cubic InNb6Mo [Pm-3] by AM05+SOC (remark: doubtful) -> N(E) within ~0.2 eV of EF 0.772 states/eV per atom
monoclinic Sn7Ge [Cm], at 6 GPa by r2SCAN -> N(E) within ~0.2 eV of EF 0.040 states/eV per atom
InSnSb [P3m1] by LDA -> E_f -0.02 eV/atom
tetragonal Mo7Ti [P4/mmm] by HSE06 -> computed Eg 0.00 eV
tetragonal Fe2WZr [P4/mmm] by HSE06 -> computed Eg 0.00 eV
orthorhombic Ag2W2NbTa3 [Pmm2] by PET-OMat-S (machine-learned potential) -> E_f 0.18 eV/atom
rhombohedral SnMn2CdO6 [R3] by r2SCAN -> E_f -1.83 eV/atom
FeRu3Ga12 [Amm2], +1.2% biaxial strain in the (001) plane by HSE06 -> longest Ru bond length in the first coordination shell 2.909 Å, strain perpendicular to the (001) plane -0.662 %
tetragonal SnCuSr [P4/nmm] by r2SCAN -> out-of-plane (c-axis) ρλ product 140.3 10⁻¹⁶ Ω m²
HfTa2Ge2Si4 [C222] by MACE-MPA-0 (machine-learned potential) -> arithmetic mean of the Voigt and Reuss shear moduli 119.2 GPa, E_VRH 296.8 GPa, ν_VRH 0.244, vL (polycrystal) 6.094 km s⁻¹, transverse elastic wave velocity in the polycrystal 3.544 km s⁻¹, Debye temperature (elastic) 469.4 K
MnP-type tungsten phosphide, +4.5% biaxial strain in the (001) plane by WC -> N(E) within ~0.2 eV of EF 0.515 states/eV per atom
RaTiO3 [Pm-3m] by PBEsol (remark: doubtful: two programs disagree under PBEsol) -> E_f -3.09 eV/atom